{"compound": "interstitial O in amorphous Ga2O3", "system": "at a site where it rests at charge 0 as a peroxide ion, with O bonded to Ga at 2.07 Å, Ga at 2.08 Å, and O bonded to Ga at 1.92 Å, Ga at 1.96 Å, Fermi level at the conduction band minimum, against ½O2", "method": "HSE06 (relaxed in HSE06)", "remark": "a learned potential made the glass; not checked against measurements, and a related check on crystals missed; one site in one model", "formation energy (charge 0) [eV]": 0.78, "formation energy (charge -1) [eV]": -0.39, "formation energy (charge -2) [eV]": -2.24}
{"compound": "reaction Ru(MeCp)2(g) + 5/2 (CH3)3CNH2(g) → Ru(s) + 39/4 C2H4(g) + 5/2 HCN(g)", "method": "CCSD(T) with measured sublimation enthalpies", "reaction enthalpy at 298 K [eV]": 10.26}
{"compound": "HI adsorbed on NiAl(110) exposing both Al and Ni atoms", "method": "r2SCAN+rVV10//rev-vdW-DF2", "remark": "the same calculation in rev-vdW-DF2 missed its lab check on binding energies; some starts fell apart, so it may be short-lived", "harmonic free energy of adsorption at 10 Pa (200 °C) [eV]": 0.58, "harmonic free energy of adsorption at 10 Pa (300 °C) [eV]": 0.78, "harmonic free energy of adsorption at 10 Pa (400 °C) [eV]": 0.98}
{"compound": "HfO2 (polar orthorhombic, Pca2_1) co-doped with Y on 12.5% and Si on 6.25% of cation sites, with charge-compensating vacancies on 3.12% of the O sublattice", "system": "0 GPa, Hf26Y4Si2O62 quasirandom supercell, single configuration", "method": "DFT-LDA", "mean static permittivity (at fixed strain)": 24.6, "static permittivity along the long axis a (at fixed strain)": 19.1, "static permittivity along b (at fixed strain)": 24.3, "static permittivity along the polar axis c (at fixed strain)": 30.4}
{"compound": "t-ZrO2 (001) slab in vacuum (P42/nmc, 2 cation layers)", "system": "both surfaces with 2 × (2 F in place of one O) per 26 Å² cell each, indexed to a 3.6 Å × 3.6 Å × 5.2 Å cell", "method": "PBEsol on r2SCAN+rVV10 geometries", "remark": "not checked against measurements", "energy of the crystal that it was cut from relative to the bulk monoclinic (P21/c) phase [meV per cation]": 78.7}
{"compound": "Ti(NMe2)4 adsorbed on β-Si3N4(0001) with 6.0 OH and 6.0 NH per nm²", "system": "non-dissociative adsorption, θ = 0.67 nm⁻²", "method": "rev-vdW-DF2//r2SCAN+rVV10", "remark": "not checked against measurements; the surface is metastable, as it has a lower form; at best metastable, as a reacted form is lower in r2SCAN+rVV10", "adsorption energy (negative if bound) [eV]": -0.83}
{"compound": "CHNH2(ad) → CNH2(ad) + H(ad) on β-Mo2N(001) (Mo/N-terminated)", "method": "r2SCAN+rVV10//rev-vdW-DF2", "remark": "the same calculation in rev-vdW-DF2 missed its lab check", "activation barrier from the adsorbed reactant [eV]": 0.28}
{"compound": "gas-phase dissociative electron attachment e⁻ + ZnMe(StBu) → Zn(StBu) + CH3⁻", "method": "PBE0-D3(BJ)//ωB97X-D3(BJ)", "remark": "not checked against measurements", "thermochemical threshold energy at 0 K [eV]": 3.08}
{"compound": "SiH2(NHtBu)2 adsorbed on chlorinated monoclinic HfO2(-111), with 2.3 terminal Cl and 6.9 bridging Cl per nm²", "system": "non-dissociative adsorption, θ = 0.76 nm⁻²", "method": "ωB97M-V//r2SCAN+rVV10", "remark": "not checked against measurements", "adsorption energy (negative if bound) [eV]": -0.80}
{"compound": "gaseous V(NEtMe)4⁻", "system": "triplet, anion of: tetrakis(ethylmethylamido)vanadium", "method": "r2SCAN-D4//ωB97X-D3(BJ)", "remark": "the singlet is spin-contaminated, so the true gap is probably about twice this", "electronic energy of the singlet relative to the triplet [eV]": 0.53}
{"compound": "gas-phase dissociation NHiPr → (CH3)2CNH + H", "system": "parent molecule: isopropylaminyl radical", "method": "CCSD(T)//ωB97X-D3(BJ)", "remark": "not checked against measurements", "bond dissociation energy at 0 K [eV]": 0.96}
{"compound": "I41/amd TiO2 (anatase) as a freestanding (101) slab 5 cation layers thick", "system": "clean surface", "method": "HSE06 on r2SCAN+rVV10 geometries", "remark": "not checked against measurements", "surface energy (mean of both faces) [J/m2]": 0.60, "magnitude of the difference between its faces' vacuum levels [eV]": 0.01}
{"compound": "wurtzite AlN (0001) slab model (space group P63mc, 4 cation layers, no substrate)", "system": "bare, faces named by its polarization as cut", "method": "r2SCAN+rVV10", "remark": "not checked against measurements; the film left that phase as it relaxed, and what it became depends on the search; the k-mesh can miss a band edge", "ionisation energy (polarization's positive face) [eV]": 5.77, "ionisation energy (polarization's negative face) [eV]": 5.79, "electron affinity (polarization's positive face) [eV]": 1.25, "electron affinity (polarization's negative face) [eV]": 1.26, "calculated band gap (counting any surface states) [eV]": 4.53}
{"compound": "AlH(CH3)2Br(a) → AlH(CH3)Br(a) + CH3(a), Al3Sc(111), Al/Sc termination", "method": "harmonic transition-state theory on RPBE//rev-vdW-DF2", "remark": "only an estimate, as no saddle converged; further bonds break past the saddle", "log10 of the forward rate constant in s⁻¹ (200 °C)": 0.6, "log10 of the forward rate constant in s⁻¹ (300 °C)": 2.6, "log10 of the forward rate constant in s⁻¹ (400 °C)": 4.0, "log10 of the backward rate constant in s⁻¹ (300 °C, per site at unit coverages)": 3.6}
{"compound": "Si substituting for Ni at the coincidence interface of Si-terminated NiSi2(111) with Ti-terminated TiN(111)", "system": "single antisite per 0.88 nm², domain-matched 7:12 in surface cells, rotated 10.9°, residual strain of -2.8% and -2.8% in the TiN", "method": "GGA-PBEsol", "remark": "not checked against measurements; an idealized interface, with no sites tried inside the TiN", "segregation energy from a substitutional site in bulk NiSi2 (negative if bound) (most stable site) [eV]": -1.02}
{"compound": "1L MoS2 covered by amorphous HfO2", "system": "O atom (bonded to 4 Hf at 2.06 to 2.44 Å; 4.2 Å from the defect's centre; 4.0 Å into the amorphous HfO2 from the interface) at an O vacancy (charge +2; 6.1 Å into the amorphous HfO2 from the interface) in a stack", "method": "HSE06 ΔSCF on HSE06+D3(BJ) geometries", "remark": "atoms' shifts narrowly missed their lab check; one small model of the interface; includes a wider rearrangement of the stack", "core-level O 1s binding-energy shift (relative to the mean line inside the amorphous HfO2 without the defect) [eV]": 0.67}